First-principles data

Crystal	Space group	Case	Functional	Single-atom (Einstein) wavenumber (stiffest axis, with all other atoms held) [cm-1]	Single-atom (Einstein) wavenumber (middle axis, with all other atoms held) [cm-1]	Single-atom (Einstein) wavenumber (softest axis, with all other atoms held) [cm-1]
polar orthorhombic hafnium oxide	Pca2$_{1}$	substitutional Mg on the Hf site neighboring substitutional C on the O site (Mg$_\text{Hf}$–C$_\text{O}$), charge +2, at a 3-fold site of O, C1 symmetry, atom: the defect's C, with 2 O, 2 Hf and 1 Mg as neighbours	r²SCAN	1082	982	523